Computed values

According to r2SCAN-D4//ωB97X-D3(BJ), gaseous RuI3 (name: ruthenium triiodide) has an electronic energy of the sextet relative to the quartet of 0.15 eV and an electronic energy of the doublet relative to the quartet of 0.49 eV.
According to RPBE//rev-vdW-DF2, the reaction CH2OH* → CH2* + OH* on Al-terminated γ-TiAl(110) (remark: not checked against measurements) has a reaction energy (each species adsorbed separately) of -1.51 eV.
According to LAK on r2SCAN geometries, a Ga atom (bonded to 4 O; 3.54 Å from the defect) at an O vacancy holding one H (charge +1; as H on metal; the missing O was bonded to 1 In, 1 Ga and 2 Zn; nearest metals Ga at 1.9 Å, Zn at 2.1 Å, Zn at 2.5 Å, In at 2.6 Å and Ga at 3.5 Å) in a-InGaZnO4 (cooling rate 3 K/ps) (remark: such values missed their lab check; a learned potential made the glass) has a quadrupole coupling C_Q of ⁷¹Ga of 11.1 MHz.
According to r2SCAN+rVV10, the reaction Si-O + HCl → Si-Cl + H-O of one molecule with one Si-O bond in CH2-bridged OSG (SiCOH) with CH2 at 25% of the bridging sites (modeled as Si32C16O48H32) (in the pre-reaction complex at one 1.63 Å bond selected for its low-energy transition state, attacked Si coordinated to 3 O and 1 C, leaving O to 2 Si at 130° to that bond) (remark: the glass is a bond-switching model) has a distance from the attacked Si to the leaving O of 1.63 Å, a distance from the attacked Si to the molecule's Cl of 5.65 Å, a distance from the molecule's Cl to the transferred H of 1.31 Å and a distance from the leaving O to the transferred H of 4.89 Å.
At the RPBE level, an O vacancy near the interface between monoclinic HfO2(001) and amorphous SiO2, HfO2 on top (2.2 Å into the amorphous SiO2 from interface 1, total charge 0, reaction: Si-Si + H2 → Si-H + H-Si) (remark: one path at one site in one model; an end point may not be fully relaxed; may include a change elsewhere in the stack; the path dips below its end; not checked against measurements) shows an energy of the final state relative to the neutral site alone and H2 in the gas of -0.26 eV.
According to r2SCAN on r2SCAN+rVV10 geometries, a surface Ru atom (bonded to 2 H and 9 Ru, and to N of the adsorbate; 0.2 Å above the adsorbate-free surface's top heavy atom) beside reacted Sn(NMe2)4 (split into C6H18N3Sn (on Ru) and C2H7N (with H from the slab, with no bond to the surface)) on Ru(0001), with a full layer of H in fcc hollows (coverage 0.99 per nm²) (remark: other products may be lower) has a Bader charge of Ru (ground state) of 0.27 e and a Bader charge of Ru (with the core hole, counting its charge) of -0.04 e.
At the r2SCAN ΔSCF on r2SCAN+rVV10 geometries level, an Al atom (bonded to 3 C, and to N of the surface) of intact adsorbed AlMe3 on β-Si3N4(0001) with 6.0 NH2 and 6.0 NH per nm² (coverage 0.67 per nm²) (remark: its lab check passed, but had no case like this; its calibration, in a metal, may not carry over) shows a core-level Al 2p3/2 binding energy (from the vacuum level of the adsorbate-free surface, calibrated to one measured line) of 76.01 eV.
At the transition-state theory on rev-vdW-DF2//r2SCAN+rVV10 level, the etch step (*Ge)2(*SiH)Ge(OH) + H2O(g) → (*Ge)(*SiH)Ge(OH)2 + *GeH (H2O breaking the Ge-Ge back bond) on Si0.5Ge0.5(100)-(2×1):H (one H per dimer atom) (simulation cell of 1.22 nm²) (remark: r2SCAN+rVV10 missed its lab check on barriers; one random arrangement of the alloy) shows a log10 of the rate of crossing the barrier in s⁻¹ (from the gas at 1 Torr, per free site, 25 °C) of -15.9, a log10 of the rate of crossing the barrier in s⁻¹ (from the gas at 1 Torr, per free site, 250 °C) of -8.4, a log10 of the rate of crossing the barrier in s⁻¹ (from the gas at 1 Torr, per free site, 600 °C) of -4.3, a log10 of the rate constant of crossing the barrier in s⁻¹ (from the adsorbed state, 25 °C) of -13.0, a log10 of the rate constant of crossing the barrier in s⁻¹ (from the adsorbed state, 250 °C) of -2.8 and a log10 of the rate constant of crossing the barrier in s⁻¹ (from the adsorbed state, 600 °C) of 2.6.
According to scalar-relativistic r2SCAN, a free pair of neutral magnesium and aluminum atoms (lowest state found, E_int/V_nn, with V_nn the nuclear repulsion energy) (remark: not checked against measurements) has a screening function (0.1 Å apart) of 0.516, a screening function (0.125 Å apart) of 0.453, a screening function (0.15 Å apart) of 0.402, a screening function (0.2 Å apart) of 0.319, a screening function (0.25 Å apart) of 0.252 and a screening function (0.3 Å apart) of 0.200.
According to LAK with a full core hole on r2SCAN geometries, an O atom (neighbours Zn at 2.05 Å (which has 4 O), In at 2.06 Å (5 O), In at 2.12 Å (6 O), In at 2.16 Å (6 O)) in In-Ga-Zn oxide (amorphous, 1:1:4 metal atomic ratio) (pristine, quenched model 4, 1 eV broadening, energies calibrated against the measured ZnO peak) (remark: not checked against measurements; a learned potential made the glass) has a peak cross-section of the O K-edge absorption (1st of 3 peaks) of 0.96 Mb, a peak cross-section of the O K-edge absorption (2nd of 3 peaks) of 0.77 Mb and a peak cross-section of the O K-edge absorption (3rd of 3 peaks) of 0.47 Mb.
At the rev-vdW-DF2 level, an ordered monolayer of the phosphonic acid C12H11O3P (R-PO(OH)2 → RPO3H* + ½ H2, R = biphenyl-4-yl) on Cu(100) (clean surface) (grafting density 5.26 molecules/nm², 2 per simulation cell) (remark: this kind of calculation missed its lab check; such tilts were far too large; a proton has passed between the heads, so the equation gives their average form) shows a mean tilt of the tails from the surface normal of 2.5 degrees.
At the DFT (PBEsol) level, tetragonal (P42/nmc) ZrO2 doped with 6.25 at.% Ce (cation basis) (in-plane lattice fixed to the polar phase's (111) plane at +1% biaxial strain, most stable orientation of this phase, one Zr30Ce2O64 special quasirandom structure) (remark: not checked against measurements) shows a mean optical permittivity of 5.72.
At the r2SCAN+rVV10 level, intralayer Mo interstitial in free-standing monolayer 2H-WSe2 (remark: such values missed their lab check) shows a transition level above valence band (+2/+1) of -0.33 eV, a transition level below conduction band (+2/+1) of 2.03 eV and a transition level relative to the vacuum level (+2/+1) of -5.67 eV.
At the PBEsol (partly with r2SCAN force constants) + T-matrix and Boltzmann transport level, Nb on In's site in bixbyite In2O3 [Ia-3] (C2-symmetric In site, charge +2, no free-carrier scattering, 1e20 defects/cm³) (remark: the same calculation in r2SCAN missed its lab check on dopants that give free carriers; the defect's scattering is probably a little low) shows a lattice thermal conductivity at 300 K (free paths limited by boundaries to 20 nm) of 3.33 W/(m K), a lattice thermal conductivity at 300 K (free paths limited by boundaries to 100 nm) of 5.50 W/(m K) and a lattice thermal conductivity at 300 K (free paths limited by boundaries to 1000 nm) of 9.28 W/(m K).
According to HSE06-D3//r2SCAN+rVV10, tricarbonyl(1,3-cyclohexadiene)ruthenium adsorbed on hydroxylated monoclinic HfO2(-111), with 2.3 terminal OH and 2.3 bridging OH per nm² (coverage 0.76 × 10¹⁴ cm⁻², molecular state) (remark: not checked against measurements) has an adsorption energy (negative if bound) of -1.04 eV.
According to r2SCAN+rVV10, a free-standing (010) film of 5 cation layers cut from polar orthorhombic (Pca21) ZrO2 (polar axis c, bare) (remark: not checked against measurements; it may have no barrier to the lower form; only metastable) has a spacing between cation layers 1 and 2 (counted from the face with the higher vacuum level) of 2.603 Å, a spacing between cation layers 2 and 3 (counted from the face with the higher vacuum level) of 2.663 Å, a spacing between cation layers 3 and 4 (counted from the face with the higher vacuum level) of 2.548 Å and a spacing between cation layers 4 and 5 (counted from the face with the higher vacuum level) of 2.663 Å.
According to r2SCAN+rVV10, the band of the Ta-O stretch of OH bonded to Ta (mixed with the bend of OH bonded to Ta; the lower in wavenumber of 2 such; one mode per cell) on a-Ta2O5 with 4.7 surface OH sites per nm² (in-plane cell area of 1.3 nm²) (remark: such values missed their lab check in r2SCAN+rVV10; one small patch, and a learned potential made the glass; less sure, as it couples to atoms that were held) has a harmonic wavenumber of 576 cm-1 and a harmonic wavenumber with D in place of H of 571 cm-1.
At the ωB97X-D3(BJ) level, gaseous BH(NEt2)⁺ (singlet, cation of: (diethylamido)hydridoboron) shows a B-H distance (center to ligand) of 1.174 Å, a B-N distance of 1.312 Å and a H-B-N angle of 180 degrees.
According to r2SCAN+rVV10//rev-vdW-DF2, HF(ads) on Al-terminated CuAl2(001), θ phase (remark: the same calculation in rev-vdW-DF2 missed its lab check; some starts fell apart, so it may be short-lived) has an adsorption energy (negative if bound) of -0.25 eV.
According to scalar-relativistic MP2, an isolated pair of neutral Ba and La atoms (lowest electronic state found, relative to the separate atoms) (remark: not checked against measurements) has an interaction energy (0.9 Å apart) of 520.4 eV, an interaction energy (1 Å apart) of 348.9 eV, an interaction energy (1.1 Å apart) of 243.7 eV, an interaction energy (1.2 Å apart) of 174.1 eV, an interaction energy (1.3 Å apart) of 125.8 eV and an interaction energy (1.4 Å apart) of 90.71 eV.
According to HSE06 on r2SCAN geometries, InP (space group F-43m) doped with Se to 1.2×10²¹ cm⁻³ (6.25% substitution of P) (non-SOC calculation, ordered array of charge-neutral dopants, undoped r2SCAN+rVV10 cell parameters) (remark: not checked against measurements) has a dopant scattering potential for electrons (rms matrix element times cell volume, between states 1.07 Å⁻¹ apart and 0.81 eV from the band edge) of 47 eV Å³.
According to r2SCAN meta-GGA, Rh_Ta in a-Ta4N5 (site average) (remark: not checked against measurements; a learned potential made the glass) has a substitution energy (against bulk Rh and bulk Ta) of 1.72 eV.
At the r2SCAN on r2SCAN+rVV10 geometries level, reacted acetone (inserted into a surface Si-O bond) on amorphous SiO2 with 4.1 F atoms/nm² (adsorbed at an areal density of 0.69/nm²) (remark: one small patch, and a learned potential made the glass; the surface is metastable, as it has a lower form; other products may be lower) shows a shift of the vacuum level by the adsorbate (relative to the adsorbate-free surface) of -0.36 eV.
At the r2SCAN ΔSCF level, a Si atom (bonded to 3 O at 1.62 to 1.72 Å and 1 Si at 2.36 Å; 1.3 Å from the defect's centre; 3.5 Å into the amorphous SiO2 from the electrode's outer plane) at an O vacancy (3.8 Å into the amorphous SiO2 from the electrode's outer plane) in a stack of amorphous SiO2 between TiN(001) electrodes with 1.7 more O per nm² (remark: atoms' shifts narrowly missed their lab check; one small model of the interface; the shift's zero is unsure by a few tenths of an eV; the frozen core made Si's shifts 12% too large in test molecules) shows a core-level Si 2p binding-energy shift (relative to the mean line 3 to 5.5 Å from the metal in the amorphous SiO2 without the defect) of -0.75 eV.